DFT results

Li3Ni3Sn2 (space group R3m, rhombohedral) by r2SCAN -> ε_2 at 3 eV excluding the intraband (Drude) term 7.1, ε_2 at 5 eV excluding the intraband (Drude) term 5.6
Hf2Pt4Zn3 (space group C2/m, monoclinic) by r2SCAN -> ε_2 at 3 eV excluding the intraband (Drude) term 16, ε_2 at 5 eV excluding the intraband (Drude) term 10